First-principles data

Within r2SCAN ΔSCF on r2SCAN+rVV10 geometries, an N atom (in C2H9N2Si; bonded to 2 C and Si) of the adsorbed product of the step N-SiH(NMe2)2* + NH3 → N-SiH(NH2)(NMe2)* + HNMe2 (earlier: SiH(NMe2)3 binds at N-H and loses NMe2 as HNMe2) on β-Si3N4(0001) with 6.0 NH2 and 6.0 NH per nm² (coverage 0.67 per nm²) (remark: its lab check passed, but had no case like this; the product may have lower forms) is found to have a N 1s core ionization energy (relative to the vacuum level of the surface with no adsorbate, calibrated using one experimental peak) of 402.61 eV, a ΔBE(N 1s) vs. the substrate peak of 2.19 eV, a N 1s BE shift from the substrate line (initial-state part only) of 1.28 eV and a final-state component of the N 1s CLS (referenced to the substrate line) of 0.91 eV.

Within HSE06 ΔSCF on r2SCAN+rVV10 geometries, an N atom (in C7H11HfN; bonded to 2 C and Hf; accepting an H bond from O) of the adsorbed product of the step O-Hf(C5H5)(NMe2)2* + H → O-Hf(C5H5)(NMe2)* + HNMe2 (earlier: HfCp(NMe2)3 binds at O-H and loses NMe2 as HNMe2) on α-cristobalite SiO2(101) with 4.9 single silanols per nm² (coverage 0.61 per nm²) (remark: its lab check passed, but had no case like this; the product may have lower forms) is found to have a N 1s core ionization energy (relative to the vacuum level of the surface with no adsorbate, calibrated using one experimental peak) of 402.98 eV.